DFT results

Task: estimate the PBE0-D3(BJ)//ωB97X-D3(BJ) result for the gas-phase ligand exchange Sn(N(CH3)2)4 + SiH2Cl2 → Sn(N(CH3)2)3Cl + SiH2ClN(CH3)2 (remark: not checked against measurements; part of the path wasn't followed, so the barrier may be higher; a lower saddle may exist).
Answer: activation enthalpy at 298 K (from separated reactants, singlet path) -11.2 kJ/mol

Q: What does ωB97X-D3(BJ) give for the product complex of the gas-phase ligand exchange Al(CH3CH(CH3)O)(CH3)2 + GeH4 → AlH(CH3)2 + GeH3OCH(CH3)2 (calculated as a singlet)?
A: The entropy at 298 K and 1 bar relative to the separated reactants is -176.7 J/(mol K) and the total Hirshfeld charge on the first reactant's atoms is -0.07 e.

Task: estimate the HSE06 on r2SCAN geometries result for an O atom (bonded to 1 In and 2 Ga; 3.30 Å from the defect) at an O vacancy with one H 2.6 Å away (charge -1; as H on metal; the missing O was bonded to 3 In; the metals nearest to the vacant site are In at 1.7 Å, In at 1.8 Å, In at 2.3 Å, In at 3.1 Å and Ga at 3.4 Å) in amorphous indium gallium zinc oxide with an atomic ratio of In:Ga:Zn = 2:1:1 (remark: such values missed their lab check; a learned potential made the glass; it may ionize in a larger cell; metals trap two of the electrons, and in HSE06 such forms are almost never as stable as charge +1).
Answer: quadrupole coupling C_Q of ¹⁷O 4.73 MHz

Q: What does HISS give for interstitial N atom in the vicinity of the a-HfO₂/a-InGaZn₄O₇ interface (0.6 Å into the amorphous HfO2 from interface 2, bonded to 3 O at charge +5, bonded to 1 Hf + 1 In + 1 O + 1 Zn at charge -1) (remark: one site in one model; includes a wider rearrangement of the stack; not converged with the cell's size; its depth differs with its charge; the same calculation in HSE06 missed its lab check)?
A: The transition level above valence band of amorphous InGaZn4O7 (+5/+4) is 1.44 eV, the transition level above valence band of amorphous InGaZn4O7 (+4/+3) is 1.93 eV and the transition level above valence band of amorphous InGaZn4O7 (+3/+2) is 2.58 eV.